compound  symmetry  case  measured  method  remark  result
monoclinic Ga1 In3 S3 Te1  Pm  +1% biaxial strain in the (001) plane  -  r²SCAN  -  unit cell dimension a 4.931 Å; b lattice parameter 4.042 Å; unit-cell parameter c 10.65 Å; ρ 4.989 g/cc; average distance from each atom to its closest neighbor 2.515 Å; minimum first-shell distance around Ga 2.326 Å
VRuCoPt  Pmmm  -  -  r²SCAN  -  unit cell dimension a 3.612 Å; b lattice parameter 3.685 Å; unit-cell parameter c 3.859 Å; ρ 13.13 g/cc; average distance from each atom to its closest neighbor 2.580 Å
Au8In  I4/mmm  -1.5% uniaxial strain along [110]  -  r²SCAN  -  unit cell dimension a 8.743 Å; unit-cell parameter c 4.221 Å; ρ 17.40 g/cc; average distance from each atom to its closest neighbor 2.913 Å; minimum first-shell distance around In 2.916 Å; maximum distance from In to its first-shell neighbors 2.968 Å
cubic Cu1 F4 Sc1  P4̄3m  at 4 GPa  -  r²SCAN  doubtful  unit cell dimension a 4.471 Å; ρ 3.429 g/cc; average distance from each atom to its closest neighbor 1.912 Å; mean bond length between the Sc site and its 4 nearest neighbours 1.900 Å
SrGa6  P4/mmm  -  -  r²SCAN  -  unit cell dimension a 4.335 Å; unit-cell parameter c 7.757 Å; ρ 5.764 g/cc; average distance from each atom to its closest neighbor 2.596 Å
rhombohedral potassium cyanide  R3m  at 10 GPa  KCN (Fm-3m) at ambient pressure: density 1.553 g/cm³  HSE  -  unit cell dimension a 4.823 Å; unit-cell parameter c 6.726 Å; ρ 2.394 g/cc; average distance from each atom to its closest neighbor 1.681 Å; minimum first-shell distance around K 2.711 Å; maximum distance from K to its first-shell neighbors 2.850 Å
tetragonal B1 V2  I4/mcm  at 10 GPa  -  r²SCAN  -  unit cell dimension a 5.269 Å; unit-cell parameter c 4.348 Å; ρ 6.202 g/cc; average distance from each atom to its closest neighbor 2.224 Å; minimum first-shell distance around V 2.250 Å; maximum distance from V to its first-shell neighbors 2.786 Å
trigonal C4 Ta1 Ti2 V3  P3̄m1  -  -  r²SCAN  -  unit cell dimension a 3.044 Å; unit-cell parameter c 14.50 Å; ρ 6.817 g/cc; average distance from each atom to its closest neighbor 2.064 Å; minimum first-shell distance around Ta 2.227 Å; maximum distance from Ta to its first-shell neighbors 2.227 Å
tetragonal Fe1 Ru1 Ta4 V2  P4/mmm  -  -  GGA-PBEsol  -  unit cell dimension a 3.093 Å; unit-cell parameter c 24.93 Å; ρ 13.68 g/cc; average distance from each atom to its closest neighbor 2.677 Å
monoclinic Cd1 Sn5 Te6  C2/m  -  -  r²SCAN  -  unit cell dimension a 7.737 Å; b lattice parameter 13.41 Å; unit-cell parameter c 7.745 Å; ρ 6.448 g/cc; average distance from each atom to its closest neighbor 3.123 Å; β angle of the conventional unit cell 109.4 °
monoclinic Na2 Ni2 O6 Te1  C2/m  -  -  PBE+U  -  unit cell dimension a 5.332 Å; b lattice parameter 9.074 Å; unit-cell parameter c 5.842 Å; β angle of the conventional unit cell 109.3 °
trigonal Cr1 O6 Ra1 Se1  P312  at 6 GPa  -  r²SCAN  -  unit cell dimension a 4.945 Å; unit-cell parameter c 5.783 Å; ρ 6.142 g/cc; average distance from each atom to its closest neighbor 1.908 Å; mean bond length between the Cr site and its 6 nearest neighbours 1.898 Å